Calculations on an isolated Zn atom adsorbed at the B-type ledge of Al(111) (triangular microfacet geometry) with transition-state theory on PBEsol with r2SCAN+rVV10's prefactor (remark: the same calculation in r2SCAN+rVV10 missed its lab check on barriers; only a scale, as the barrier is under 3 kT) yield a k_hop,down per path (T = 100 °C) of 7.9e+10 s⁻¹, a k_hop,down per path (T = 250 °C) of 1.7e+11 s⁻¹ and a k_hop,down per path (T = 400 °C) of 2.7e+11 s⁻¹.
With RPBE//r2SCAN+rVV10, we obtain for the reaction PH2C(CH3)3(g) → PHC(CH3)3* + H* (dissociative adsorption) at neighbouring atoms of two dimers in one row (bare Ge and bare Ge) on clean Ge(001)-(2×1) surface (2.56 nm² supercell) (remark: r2SCAN+rVV10 missed its lab check on barriers) an activation energy from the adsorbed state of 0.87 eV, an energy of the transition state above the separated reactants of 0.48 eV and a reverse activation barrier E_a(rev) of 0.69 eV.
With LAK on r2SCAN geometries, we obtain for a Ga atom (neighbours O at 1.85, 1.94, 1.98 and 2.09 Å; H at 1.69 Å; nearest metal Zn at 2.82 Å; 1.69 Å from the defect) at an O vacancy holding one H (charge 0; as H on metal; the missing O was bonded to 2 In and 1 Zn; nearest metals Zn at 1.9 Å, In at 1.9 Å, In at 2.9 Å, In at 2.9 Å and Ga at 3.2 Å) in amorphous oxide with a metal composition of In:Ga:Zn = 4:2:3 (remark: not checked against measurements; a learned potential made the glass; the isotropic part lacks core polarization; this form is never the stable one in HSE06) an isotropic average Tr(A)/3 of the ⁶⁹Ga hyperfine tensor of 235 MHz, a principal ⁶⁹Ga hyperfine coupling constant of smallest magnitude of 220 MHz, an intermediate-magnitude principal component of the gallium-69 hyperfine interaction of 220 MHz and a principal ⁶⁹Ga HFCC (largest in magnitude) of 264 MHz.
Calculations on Sb_Sn–N_O in rutile SnO2 (P42/mnm, tetragonal) (charge +1, spin 1/2, about Cs symmetry, nucleus: Sn with 6 O at 2.05 to 2.09 Å, 4.71 Å from the atom with the most spin) with DD-PBE0 on HSE06 geometries (remark: the isotropic part lacks core polarization) yield an isotropic component of the tin-119 hyperfine tensor of 17.1 MHz and an anisotropic ¹¹⁹Sn hyperfine coupling constant b (A∥ = a + 2b) of 0.62 MHz.
With harmonic transition-state theory on r2SCAN+rVV10//rev-vdW-DF2, we obtain for the reaction NiCp(NO)* + H* → Ni(NO)* + CpH* on Ni/Si-terminated NiSi(010) (axes b < a < c) (remark: the same calculation in rev-vdW-DF2 missed its lab check on barriers; the path may rise further; only an estimate, as no saddle converged) a 200 °C forward rate constant per site at unit coverages, log10(k/s⁻¹) of -3.4, a 300 °C forward rate constant per site at unit coverages, log10(k/s⁻¹) of -0.5, a 400 °C forward rate constant per site at unit coverages, log10(k/s⁻¹) of 1.4 and a log10 of the reverse rate constant in s⁻¹ at 300 °C, per site at unit coverages of -3.6.
With DD-PBE0 on HSE06 geometries, we obtain for Ga on Mg's site next to interstitial H in MgO (Fm-3m) (charge -1, spin 1/2, about C3v symmetry, nucleus: O with 5 Mg at 1.94 to 2.24 Å and 1 H at 2.08 Å, 2.29 Å from the atom with the most spin, mean of 3 alike) (remark: this charge is never the stable one) a ¹⁷O Fermi contact term of -13.8 MHz, an anisotropic ¹⁷O hyperfine coupling constant b (A∥ = a + 2b) of -5.36 MHz, a C_Q(¹⁷O) of 2.11 MHz and a N↑ − N↓ in the atom's Voronoi cell of 0.030 electrons.
Calculations on an O atom (bonded to 1 In, 1 Ga and 2 Zn; 2.91 Å from the defect) at an O vacancy with one H 2.7 Å away (charge -1; as H on metal; the missing O was bonded to 1 In and 3 Zn; the metals nearest to the vacant site are In at 1.4 Å, Zn at 2.2 Å, Zn at 2.4 Å, Zn at 3.0 Å and In at 3.2 Å) in amorphous InGaZnO4 with HSE06 on r2SCAN geometries (remark: such values missed their lab check; a learned potential made the glass; metals trap two of the electrons, and in HSE06 such forms are almost never as stable as charge +1; includes a lasting rearrangement of the glass) yield an electric quadrupole coupling constant C_Q of the O-17 nucleus of 3.31 MHz.
Calculations on the P_i defect in ordered Ga0.5Al0.5Sb (P-4m2, tetragonal) (ordered phase of the alloy) with DD-RSH-CAM (remark: a lower state may be missing; this method missed its lab check) yield a highest stable charge state of 1 e and a lowest value of q among the stable charge states of -1 e.
Calculations on the aqueous conversion of [Ce(H2P2O7)(H2O)7]⁺ (capped square antiprismatic, doublet, ligand bound by 2 phosphoryl O, protonated at phosphoryl O ×2) to [Ce(H2P2O7)(H2O)6]⁺ (square antiprismatic, doublet, ligand bound by 2 phosphoryl O, protonated at phosphoryl O ×2) (balanced by liquid water; ligand, in any protonation state: pyrophosphate) with r2SCAN-D4/SMD//B3LYP-D4 with no outer waters (remark: not checked against measurements; Ce's f orbital was held fixed, which can move it by several kJ/mol) yield a change in standard Gibbs free energy at 25 °C of 6.2 kJ mol⁻¹.
Calculations on a free-standing (110) film of 8 cation layers cut from tetragonal (P42/nmc) HfO2 (indexed on a 3.6 × 3.6 × 5.2 Å cell, bare) with r2SCAN+rVV10 (remark: not checked against measurements; it may have no barrier to the lower form; only metastable) yield an interlayer spacing between cation layers 1 and 2 (numbered from the surface with the higher vacuum level) of 2.606 Å, an interlayer spacing between cation layers 2 and 3 (numbered from the surface with the higher vacuum level) of 2.566 Å, an interlayer spacing between cation layers 3 and 4 (numbered from the surface with the higher vacuum level) of 2.543 Å, an interlayer spacing between cation layers 4 and 5 (numbered from the surface with the higher vacuum level) of 2.525 Å, an interlayer spacing between cation layers 5 and 6 (numbered from the surface with the higher vacuum level) of 2.551 Å and an interlayer spacing between cation layers 6 and 7 (numbered from the surface with the higher vacuum level) of 2.571 Å.
Calculations on a Zn atom (bonded to 4 O; 2.86 Å from the defect) at an O vacancy (charge 0; the missing O was bonded to 4 Zn; nearest metals Zn at 1.6 Å, Zn at 1.8 Å, Zn at 1.8 Å, Zn at 2.9 Å and Zn at 3.1 Å) in amorphous oxide with a metal composition of In:Ga:Zn = 1:3:6 with LAK on r2SCAN geometries (remark: such values missed their lab check; a learned potential made the glass) yield a ⁶⁷Zn NMR quadrupolar coupling parameter C_Q of 30.5 MHz.
Calculations on In_Ga–Fe_Ga in alpha-GaN (charge +1, spin 2, about Cs symmetry, nucleus: Ga with 4 N at 1.93 to 1.96 Å, 3.24 Å from the atom with the most spin, mean of 2 alike) with PBEsol on HSE06 geometries (remark: the isotropic part lacks core polarization) yield an isotropic hyperfine parameter a(⁶⁹Ga) of 11.7 MHz and an anisotropic part (A∥ − a_iso)/2 of the ⁶⁹Ga hyperfine interaction of 2.35 MHz.
With harmonic transition-state theory on RPBE//rev-vdW-DF2, we obtain for the reaction of adsorbed cyclopentadienyl to give adsorbed CHCHCHCHCH on the (100) surface of rhodium a log10 of the forward rate constant in s⁻¹ at 200 °C of 1.6, a log10 of the forward rate constant in s⁻¹ at 300 °C of 3.5, a log10 of the forward rate constant in s⁻¹ at 400 °C of 4.8 and a log10 of the reverse rate coefficient in s⁻¹ at 300 °C of 9.0.
With rev-vdW-DF2, we obtain for the reaction CoCp(CO)2* → Co(CO)2* + (Cp)* on Co/Si-terminated CoSi(100) precovered with 1.9 (Cp) per nm² (supercell area of 1.56 nm²) (remark: the barrier may be far too high, as the path may not begin at the reactant's lowest pose) a breaking Co-C bond distance at the TS of 2.71 Å, an imaginary frequency of the transition state (magnitude, rigid slab) of 59 cm^-1, a net Bader charge of the adsorbate at the transition state of -1.05 e and a ΔE_ZPE‡ for the forward reaction of -0.10 eV.
Calculations on Bi on Ca's site in CaF2 (Fm-3m) with HSE06 (remark: a further charge may be stable; the carriers may be the host's own; a charge may not be stable) yield a highest stable charge state of 3 e.
With HSE06, we obtain for Al on Zr's site next to Y on Zr's site in monoclinic ZrO2 (P21/c) (charge -1, spin 1/2, about C1 symmetry, nucleus: Zr with 7 O at 2.08 to 2.22 Å, 3.2 Å from the atom with the most spin) (remark: this charge is never the stable one; the isotropic part lacks core polarization) an anisotropic component (A∥ − A_iso)/2 of the ⁹¹Zr hyperfine tensor of 0.22 MHz.
Calculations on the Ta_C defect in 4H-SiC (4H polytype, C k site, charge state +2, 1 unpaired electron, Ta relaxed off-site, free-carrier scattering neglected, defect concentration 1×10²⁰ cm⁻³) with r2SCAN + T-matrix and Boltzmann transport (remark: this method missed its lab check on dopants that give free carriers; the defect's scattering is probably a little low; leaves out scattering by the defect's spin or reorientation) yield an average phonon-defect scattering rate at 2 THz of 7.3 ns⁻¹, an average phonon-defect scattering rate at 3 THz of 590 ns⁻¹, an average phonon-defect scattering rate at 4 THz of 270 ns⁻¹, an average phonon-defect scattering rate at 6 THz of 120 ns⁻¹, an average phonon-defect scattering rate at 8 THz of 210 ns⁻¹ and an average phonon-defect scattering rate at 12 THz of 240 ns⁻¹.
Calculations on gaseous TiCl3(Me-amd) (name: trichloro(N,N'-dimethylacetamidinato)titanium) with ωB97X-D3(BJ) yield an E_ZPE of 3.730 eV.
With HSE06, we obtain for a Ge vacancy near the interface of SiO2 on relaxed Si0.25Ge0.75(001) (4.7 Å into the Si0.25Ge0.75 from interface 2, at a site bonded to 3 Ge + 1 Si) (remark: one site in one model; a broken-symmetry spin state) a net spin magnetic moment in charge state -2 of 0.00 μ_B, a closest Ge–Ge distance across the vacancy at charge -2 of 3.36 Å and a largest atomic Hirshfeld spin population, on Ge, charge state -2 of 0.35 μ_B.
Calculations on the band of the C-H stretch of CH3 bonded to N (the highest in wavenumber of 3 such; one mode per cell) at the reacting site after the step O-H* + Hf(NMe2)4 → O-Hf(NMe2)3* + HNMe2 on AlN(10-10) fully covered with Al–OH and N–H groups (one adsorbate per top-layer Al or N) (0.9 nm² surface cell) with PBEsol (remark: the product may have lower forms) yield a bond length averaged over the stretching bonds of 1.105 Å.
With harmonic transition-state theory on RPBE//rev-vdW-DF2, we obtain for the reaction Cu(P(CH3)3)(acac)* → Cu(CH3C(O)CHC(CH2)O)(P(CH3)3)* + H* on Al/Cu-terminated η2-CuAl(001) (axes b < c < a) (acac: acetylacetonate) a log10 of the forward rate constant in s⁻¹ at 200 °C of 5.0, a log10 of the forward rate constant in s⁻¹ at 300 °C of 6.2, a log10 of the forward rate constant in s⁻¹ at 400 °C of 7.0 and a log10 γ at 300 °C, γ = reaction probability per gas-surface collision of -1.3.
Calculations on an O atom (neighbours Ga at 1.83 Å (which has 4 O), In at 2.19 Å (5 O), In at 2.21 Å (6 O), In at 2.58 Å (6 O)) in amorphous oxide with a metal composition of In:Ga:Zn = 2:1:1 (quenched structure 5, no defects, broadening of 1 eV, energy axis shifted so the ZnO peak matches experiment) with r2SCAN with a full core hole (remark: such values missed their lab check; a learned potential made the glass) yield a X-ray absorption onset E_onset at the O K edge (0.25 Mb criterion) of 532.09 eV, an absorption-weighted mean photon energy ⟨E⟩ at the O K edge from 528 to 548 eV of 538.21 eV, an O K-edge NEXAFS peak position (1st of 3) of 533.6 eV, a photon energy of O K-edge absorption peak 2 of 3 of 536.8 eV and an energy of the 3rd of 3 peaks in the O K-edge XAS spectrum of 542.4 eV.
With a mean-field microkinetic model on optB88-vdW//rev-vdW-DF2 (worse than guessing on published processes), we obtain for thermal ALD of Ni on Ni(111) using Ni(CO)4 and N2H4 (doses: 10 Pa for 2 s then 100 Pa for 10 s, with 5 s purges) (remark: this model missed its lab check; the model has no sink for the precursor's carbon, so any that stays limits growth; saturation is unsure, as dense layers rebuild the surface; unlimited, CVD-like growth from an endless supply of gas) a net growth per cycle of nickel at a deposition temperature of 400 °C of 160000 atoms/nm².
Calculations on Mn-substituted ZnO in the layered hexagonal phase, kept flat, with Mn at 8.33% cation-site occupancy (fully relaxed, single Zn44Mn4O48 SQS) with r2SCAN+rVV10 yield an effective coordination number of zinc of 4.4, a mean interatomic distance from Zn to its bonded neighbors of 2.027 Å, an effective coordination number of manganese of 4.7, a mean interatomic distance from Mn to its bonded neighbors of 2.094 Å, an effective coordination number of oxygen of 4.5 and a mean interatomic distance from O to its bonded neighbors of 2.032 Å.